{"compound": "zincblende ZnSe", "space_group": "#216", "system": "scandium-for-zinc substitution (ScZn)", "method": "DD-RSH-CAM", "distance from the Sc atom to its nearest neighbour, Se (charge +1) [Å]": 2.54, "displacement of the Sc atom from the lattice site (charge +1) [Å]": 0.07, "distance from the Sc atom to its nearest neighbour, Se (charge 0) [Å]": 2.59, "displacement of the Sc atom from the lattice site (charge 0) [Å]": 0.01}
{"compound": "As2Se3", "space_group": "#12", "system": "scandium-for-arsenic substitution (ScAs), Wyckoff position 4i, 6-fold coordinated by Se, average bond length 2.68 Å", "method": "DFT-HSE06", "remark": "this charge state isn't settled", "distance from the Sc atom to its nearest neighbour, Se (charge 0) [Å]": 2.65, "displacement of the Sc atom from the lattice site (charge 0) [Å]": 0.14, "distance from the Sc atom to its nearest neighbour, Se (charge -2) [Å]": 2.63, "displacement of the Sc atom from the lattice site (charge -2) [Å]": 0.17}